1. TaS₂ (tantalum disulfide), two-dimensional (2D) nanosheet: PBE+D3(BJ) a 3.344 Å, average distance from each atom to its closest neighbor 2.471 Å, distance between the outermost atomic planes 3.083 Å